At the transition-state theory on rev-vdW-DF2//r²SCAN+rVV10 level, MoO2Cl2 adsorbed on a full inhibitor layer of acetic acid (bound by AcOH → C2H3O* + O* + ½ H2; 3.9 per nm²) on bare molybdenum(110) (1.54 nm² surface unit cell) (remark: not checked against measurements; with estimated vibrations) shows a molecular desorption activation energy from the local Arrhenius slope at 400 °C of 1.59 eV, a log10 of the first-order rate constant for molecular desorption in s⁻¹ at 250 °C of 2.8, a log10 of the first-order rate constant for molecular desorption in s⁻¹ at 400 °C of 6.3 and a log10 of the first-order rate constant for molecular desorption in s⁻¹ at 550 °C of 8.4.
According to PBEsol + a wind-force scattering model, the jump of one solute Pt atom into a neighboring Ag vacancy in Ag [Fm-3m] (2.9 Å jump with fractional vector 0, 0.5, 0.5) (remark: the same calculation in r2SCAN missed its lab check) has a wind effective charge–resistivity product K for current along the hop direction (negative if the atom is pushed with the electrons) of -221 uOhm cm.
According to ωB97X-D3(BJ), gaseous ZnMeF⁻ (doublet, anion of: fluoro(methyl)zinc) (remark: the ion is at best metastable) has a R_Zn–C of 2.035 Å, a R_Zn–F of 1.888 Å and a θ_C-Zn-F of 122 deg.
At the ωB97M(2)//PBE0-D3(BJ) level, the gas-phase reaction MgCpPh → MgCp + Ph (remark: not checked against measurements) shows a ΔH$_{diss}$(298 K) of the bond of 306.5 kJ mol⁻¹.
At the r²SCAN on HSE06 geometries level, interstitial Si in 4H-SiC [P63mc] (4H polytype, charge -1, spin 1/2, about C1 symmetry, nucleus: C with 4 Si at 1.79 to 1.94 Å, 1.85 Å from the atom with the most spin) (remark: this charge is never the stable one; in a test radical the isotropic part was over 25% off the all-electron value) shows an isotropic ¹³C hyperfine coupling constant of 21.8 MHz and an axial component b of the carbon-13 hyperfine tensor (A∥ = a + 2b) of 3.86 MHz.
At the r²SCAN level, an O atom (bonded to 2 In, 1 Ga and 1 Zn; 3.19 Å from the defect) at interstitial H (charge -1; as a hydroxyl; nearest metals Ga at 2.4 Å, Zn at 2.5 Å, In at 2.6 Å, Zn at 2.7 Å and Ga at 3.1 Å) in amorphous In-Ga-Zn oxide (In:Ga:Zn = 2:1:1) (remark: such values missed their lab check; a learned potential made the glass; metals trap two of the electrons, and in HSE06 such forms are almost never as stable as charge +1; includes a lasting rearrangement of the glass) shows an electric quadrupole coupling constant C_Q of the O-17 nucleus of 2.30 MHz and an asymmetry parameter of the nuclear quadrupole interaction of 0.71.
At the r²SCAN level, an O atom (bonded to 4 In; 3.18 Å from the defect) at interstitial H (charge -1; as H on metal; nearest metals In at 1.8 Å, In at 2.0 Å, In at 3.1 Å, In at 3.4 Å and In at 3.4 Å) in amorphous In2O3 (remark: not checked against measurements; a learned potential made the glass; usually not the lowest form at this charge; includes a lasting rearrangement of the glass; without the cell's charged background, about 0.2 eV higher per unit of positive charge; with the core hole its sign may differ) shows an O 1s XPS binding energy shift (initial-state approximation) referenced to the mean of all O sites in the defect-free film of 0.09 eV and an O 1s BE shift (initial state only, same atom, defective minus pristine) of -0.19 eV.
At the r²SCAN ΔSCF on r²SCAN+rVV10 geometries level, an In atom (in CH3In; bonded to C, and to 2 O of the surface) of the adsorbed product of the step O-H* + O-InMe2* → (O)2InMe* + CH4 (earlier: InMe3 binds at O-H and loses Me as CH4) on a-SiO$_{2}$ (4.1 OH/nm²) (adsorbed at an areal density of 0.69/nm²) (remark: its lab check passed, but had no case like this; one small patch, and a learned potential made the glass; the surface is metastable, as it has a lower form; its calibration, in a metal, may not carry over; the product may have lower forms) shows an In 3d5/2 core ionization energy (relative to the vacuum level of the surface with no adsorbate, calibrated using one experimental peak) of 451.77 eV.
According to ωB97M(2)//PBE0-D3(BJ), the gas-phase reaction BiMe2(NEt2) → BiMe2 + NEt2 (remark: not checked against measurements) has a ΔH$_{diss}$(298 K) of the bond of 182.7 kJ mol⁻¹.
According to r²SCAN-D4//ωB97X-D3(BJ), the gas-phase ion-pair formation e⁻ + PPhCl2 → PCl2⁻ + Ph⁺ + e⁻ (remark: not checked against measurements) has a thermochemical threshold E$_{th}$(0 K) of 9.93 eV.
At the r²SCAN with half a core hole level, an O atom (neighbours Zn at 1.91 Å (which has 4 O), Zn at 1.98 Å (4 O), In at 2.04 Å (4 O), In at 2.32 Å (6 O)) in In-Ga-Zn oxide (amorphous, 1:1:2 metal atomic ratio) (quenched sample no. 4, free of defects, convolved with a 1 eV broadening function, energies calibrated on the observed peak of ZnO) (remark: such values missed their lab check; a learned potential made the glass) shows a photon energy at which the O K-edge absorption cross section first reaches 0.25 Mb of 531.66 eV, an O K-edge absorption centroid position in the 528–548 eV window of 538.71 eV, an O K-edge XAS peak position (1st of 2 peaks) of 536.6 eV and a position of the 2nd of 2 oxygen K-edge absorption peaks of 541.6 eV.
At the rev-vdW-DF2 level, a substitutional O atom in the top layer of Pd(111) (O shifts off the site during geometry optimization) (remark: this method missed its lab check on pure metals; metastable, as the impurity lies lower away from the site) shows an O_Pd defect formation energy with chemical potentials from gas-phase H$_{2}$O minus H$_{2}$ for O and the elemental solid for Pd of 2.21 eV and a solute segregation energy (zero at the corresponding site 4.5 Å deep, negative where this site is more stable) of -1.14 eV.
According to DD-r²SCAN, the $\mathrm{Cr_{Ga}}$ defect in gallium arsenide (GaAs) (spin-polarized, total moment 2 μB at charge state +1 and 3 μB at charge state 0) (remark: may be a broken-symmetry spin state; such barriers missed their lab check, and real ones can be far lower) has a ΔE$_{b}$ for e⁻ capture (Marcus), initial charge state +1 of 2.02 eV, a classical hole-capture energy barrier from the crossing of the configuration-coordinate curves, initial charge 0 of 0.00 eV and a Marcus barrier for hole capture in charge state 0 of 0.00 eV.
According to ωB97M-V//r²SCAN+rVV10, the reaction O-H* + Hf(MeCp)2Me(OMe) → O-Hf(MeCp)2(OMe)* + CH4 (Hf(MeCp)2Me(OMe) = methoxo(methyl)bis(methylcyclopentadienyl)hafnium) on β-Si$_{3}$N$_{4}$(0001) with 6.0 × 10¹⁴ cm⁻² OH and 6.0 × 10¹⁴ cm⁻² NH (1.50 nm² surface unit cell) (remark: r2SCAN+rVV10 missed its lab check on barriers; a lower path may exist; the slab has a lower form) has a ΔE‡ (from the adsorbed state) of 1.06 eV and a ΔE$_{TS}$ (vs. separated reactants) of -0.14 eV.
According to transition-state theory on ωB97M-V//PBE0-D3(BJ), the gas-phase reaction SiH3Cl + H2O → SiH3(OH) + HCl (remark: not checked against measurements; the barrier from the reactants' complex may be much higher) has a log10 of the rate per molecule in s⁻¹ at a co-reactant partial pressure of 100 Pa and 200 °C of -6.1, a log10 of the rate per molecule in s⁻¹ at a co-reactant partial pressure of 100 Pa and 300 °C of -4.5 and a log10 of the rate per molecule in s⁻¹ at a co-reactant partial pressure of 100 Pa and 400 °C of -3.3.
At the r²SCAN level, an O vacancy with added F near the interface of amorphous Al2O3 on β-Ga2O3(-201) (within non-crystalline Al$_{2}$O$_{3}$, 1.1 Å from interface no. 1) (remark: one site in one model; a lower structure may be missing; not checked against measurements) shows a passivation reaction energy (negative if exothermic) exchanging atoms with F2 molecules (Fermi level at mid-gap of β-Ga2O3) of -5.24 eV and a passivation reaction energy (negative if exothermic) from HF, releasing 1/2 H2 (Fermi level at mid-gap of β-Ga2O3) of -2.42 eV.